Computed values

rev-vdW-DF2//r²SCAN+rVV10 run on amorphous Al2O3 film surface with an areal OH density of 7.2/nm², reaction O-H* + Ru(EtCp)2 → O-Ru(EtCp)* + EtCpH (Ru(EtCp)2 = bis(ethylcyclopentadienyl)ruthenium) at a full inhibitor layer of aniline (bound by aniline + OH* → C6H6N* + H2O; 4.5 per nm²), surface cell area 1.11 nm² (remark: not checked against measurements; from a constrained structure, not a true saddle; one patch of a glass that a learned potential made; the slab has a lower form) finished: energy of the transition state with respect to the separated reactants = 8.73 eV, surface reaction barrier starting from the adsorbed state = 9.34 eV, ΔETS, inhibited minus uninhibited surface, each at its best site = 7.80 eV
HSE06-D3(BJ)//r²SCAN+rVV10 run on amorphous SiO2 with 4.1 OH per nm², reaction [C5H15N2Si]* + Ru(tmm)(CO)3 → [C5H15N2Si]Ru(tmm)(CO)2* + CO (Ru(tmm)(CO)3 = tricarbonyl(trimethylenemethane)ruthenium) at a full inhibitor layer of tris(dimethylamino)(methyl)silane (bound by SiMe(NMe2)3 + H* → SiC5H15N2* + C2H7N; 1.4 per nm²), less one molecule per cell,, 1.45 nm² cell (remark: not checked against measurements; an unconfirmed saddle; one patch of a glass that a learned potential made; the slab has a lower form) finished: energy of the transition state with respect to the separated reactants = 1.86 eV, surface reaction barrier starting from the adsorbed state = 2.71 eV
rev-vdW-DF2//r²SCAN+rVV10 run on amorphous Si3N4 with 4.3×10¹⁴ cm⁻² NH2 and 4.3×10¹⁴ cm⁻² NH, reaction N-H* + HfI4 → N-HfI3* + HI at a full inhibitor layer of acetylacetone (enol) (bound by Hacac + NH2* → C5H7O2* + NH3; 3.4 per nm²), surface cell area 1.16 nm² (remark: not checked against measurements; from a constrained structure, not a true saddle; its edge-sharing tetrahedra may be unusually reactive; one patch of a glass that a learned potential made; other bonds change too; the slab has a lower form) finished: energy of the transition state with respect to the separated reactants = 4.23 eV, surface reaction barrier starting from the adsorbed state = 5.59 eV, ΔETS, inhibited minus uninhibited surface, each at its best site = 5.34 eV
HSE06-D3(BJ)//r²SCAN+rVV10 run on native oxide of Co metal (wurtzite CoO(0001) model, 5.7 bridging OH groups per nm²), reaction Ru(tmm)(CO)3 → C7H5O3Ru* + H* (by C-H scission; Ru(tmm)(CO)3 = tricarbonyl(trimethylenemethane)ruthenium) at a full inhibitor layer of acetic acid (bound by AcOH + OH* → C2H3O2* + H2O; 5.7 per nm²), surface cell area 1.40 nm² (remark: not checked against measurements; from a constrained structure, not a true saddle) finished: energy of the transition state with respect to the separated reactants = 3.16 eV, surface reaction barrier starting from the adsorbed state = 3.58 eV, ΔETS, inhibited minus uninhibited surface, each at its best site = 2.89 eV
rev-vdW-DF2 on r²SCAN+rVV10 geometries run on non-crystalline SiC hydrogenated to 42 at.% H (cell formula Si40C44H60), reaction Si-H + H2 → Si-H + H2 of one molecule with one Si-H bond, averaged over 3 representative bonds (remark: barely checked against measurements; the glass is a bond-switching model; probably about 0.2 eV too low, to judge by coupled cluster on molecules) finished: reaction barrier measured from the free molecule and the empty glass = 2.69 eV, energy barrier relative to the most stable pre-reaction complex at the bond = 2.52 eV
rev-vdW-DF2//r²SCAN+rVV10 run on bare Ru(0001), reaction [C5H14NSi]* + Ru(EtCp)(dmpd) → dmpd* + [C5H14NSi]Ru(EtCp)* (Ru(EtCp)(dmpd) = (2,4-dimethylpentadienyl)(ethylcyclopentadienyl)ruthenium) at a full inhibitor layer of (dimethylamino)trimethylsilane (bound by SiMe3(NMe2) → SiC5H14N* + ½ H2; 1.9 per nm²), 1.57 nm² cell (remark: not checked against measurements; from a constrained structure, not a true saddle) finished: energy of the transition state with respect to the separated reactants = 4.16 eV, surface reaction barrier starting from the adsorbed state = 4.76 eV
r²SCAN+rVV10 run on OSG (SiCOH) with a Si-CH2-Si to Si-O-Si ratio of 1:3 (Si32C16O48H32 cell), reaction Si-C + H2O → Si-OH + H-C of one molecule with one Si-C bond, attack at the Si of one SiO3C1 unit, 1.86 Å bond taken as typical, leaving C attached to 2 H and 2 Si at 106°, 109° and 117° to this bond (remark: barely checked against measurements; the glass is a bond-switching model; probably about 0.2 eV too low, to judge by coupled cluster on molecules) finished: reaction barrier measured from the free molecule and the empty glass = 1.87 eV, energy barrier relative to the most stable pre-reaction complex at the bond = 2.32 eV
rev-vdW-DF2//r²SCAN+rVV10 run on pristine TiN(100), reaction Ru(C6H6)(chd) → Ru(chd)* + C6H6* (Ru(C6H6)(chd) = (benzene)(1,3-cyclohexadiene)ruthenium) at a full inhibitor layer of acetic acid (bound by AcOH → C2H3O2* + ½ H2; 5.6 per nm²), less one molecule per cell,, surface cell area 1.78 nm² (remark: not checked against measurements; from a constrained structure, not a true saddle) finished: energy of the transition state with respect to the separated reactants = -0.05 eV, ΔETS, inhibited minus uninhibited surface, each at its best site = 0.64 eV
rev-vdW-DF2//r²SCAN+rVV10 run on pristine Cu(111), reaction [C5H7O2]* + Hf(MeCp)2Me(OMe) → Me* + [C5H7O2]Hf(MeCp)2(OMe)* (Hf(MeCp)2Me(OMe) = methoxo(methyl)bis(methylcyclopentadienyl)hafnium) at a full inhibitor layer of acetylacetone (enol) (bound by Hacac → C5H7O2* + ½ H2; 2.7 per nm²), surface cell area 1.48 nm² (remark: not checked against measurements; from a constrained structure, not a true saddle; the true top may be higher) finished: energy of the transition state with respect to the separated reactants = 0.62 eV, surface reaction barrier starting from the adsorbed state = 1.15 eV
r²SCAN+rVV10 run on amorphous HfO2 with 6.7 OH per nm², reaction O-[C4H12NSi]* + Hf(OtBu)4 → O-Hf(OtBu)3* + [C4H12NSi]OtBu (Hf(OtBu)4 = tetrakis(tert-butoxo)hafnium) at a full inhibitor layer of bis(dimethylamino)dimethylsilane (bound by SiMe2(NMe2)2 + H* → SiC4H12N* + C2H7N; 1.7 per nm²), less one molecule per cell,, 1.19 nm² cell (remark: not checked against measurements; from a constrained structure, not a true saddle; one patch of a glass that a learned potential made) finished: energy of the transition state with respect to the separated reactants = -0.13 eV
r²SCAN+rVV10 run on amorphous TiO2 film surface with an areal OH density of 4.1/nm², reaction O-H* + Hf(NMe2)4 → O-Hf(NMe2)3* + HNMe2 (Hf(NMe2)4 = tetrakis(dimethylamido)hafnium) at a full inhibitor layer of acetylacetone (enol) (bound by Hacac + OH* → C5H7O2* + H2O; 2.0 per nm²), surface cell area 1.46 nm² (remark: not checked against measurements; one patch of a glass that a learned potential made) finished: energy of the transition state with respect to the separated reactants = -0.57 eV, surface reaction barrier starting from the adsorbed state = 0.65 eV, ΔETS, inhibited minus uninhibited surface, each at its best site = 1.61 eV, adsorbed-product state energy with respect to the isolated reactants = -2.05 eV, ΔE, separated reactants → separated products = -1.43 eV
r²SCAN on r²SCAN+rVV10 geometries run on MgAl2O4 (amorphous), reaction Al-O + H2O → Al-OH + H-O of one molecule with one Al-O bond, lowest of all such bonds tested (remark: barely checked against measurements; a learned potential made the glass; probably about 0.2 eV too low, to judge by coupled cluster on molecules; the search is unsure in glasses with a metal; the molecule may have easier ways to react) finished: reaction barrier measured from the free molecule and the empty glass = 0.08 eV
optB88-vdW//r²SCAN+rVV10 run on bare W(110), reaction Hf(NMe2)4 → Hf(NMe2)3* + NMe2* (Hf(NMe2)4 = tetrakis(dimethylamido)hafnium) at a full inhibitor layer of (dimethylamino)trimethylsilane (bound by SiMe3(NMe2) → SiC5H14N* + ½ H2; 2.0 per nm²), 1.48 nm² cell (remark: not checked against measurements; an unconfirmed saddle; other bonds change too; the inhibitors move aside, over an unknown barrier) finished: energy of the transition state with respect to the separated reactants = 1.08 eV, surface reaction barrier starting from the adsorbed state = 1.97 eV, ΔETS, inhibited minus uninhibited surface, each at its best site = 4.04 eV
optB88-vdW//r²SCAN+rVV10 run on pristine Mo(110), reaction HfCl4 → HfCl3* + Cl* at a full inhibitor layer of butylphosphonic acid (bound by BuPO3H2 → PC4H10O3* + ½ H2; 5.9 per nm²), surface cell area 1.54 nm² (remark: not checked against measurements; a higher saddle may lie on the way; an inhibitor lifts off the surface, over an unknown barrier; includes a rearrangement of the surface; the inhibitors move aside, over an unknown barrier; the top may be a constrained point on the way into the layer) finished: energy of the transition state with respect to the separated reactants = 0.93 eV, ΔETS, inhibited minus uninhibited surface, each at its best site = 3.69 eV
r²SCAN on r²SCAN+rVV10 geometries run on amorphous SiCN:H with a hydrogen content of 21 at.% (simulation cell Si46N32C26H28), reaction Si-N + NH3 → Si-NH2 + H-N of one molecule with one Si-N bond, one representative bond, r = 1.73 Å, attacked atom Si (neighbors H ×1, N ×2, C ×1), leaving atom N (neighbors Si ×3, angles to the bond 123°/126°) (remark: barely checked against measurements; the glass is a bond-switching model; this glass's gap and easiest reactions may be those of defects; probably about 0.2 eV too low, to judge by coupled cluster on molecules; the attacked bond doesn't fully break) finished: reaction barrier measured from the free molecule and the empty glass = 3.04 eV